Calculated properties

When Ta5Ru (110) (space group C2/m) (t_film = 9.2 Å) is calculated with PBEsol, the calculated E_gap is 0.00 eV.
When Cr6N2AsP (space group I-42m) is calculated with TM (remark: doubtful: the cells may be in different spin or electronic states, so their differences needn't come from the stated change), the density of electronic states g(E) within roughly 0.4 eV on either side of the Fermi level is 0.833 states/eV per atom, the degree of spin polarisation around E_F is -6.33 % and the highest spin magnetic moment among all atomic sites is 1.001 Bohr magnetons.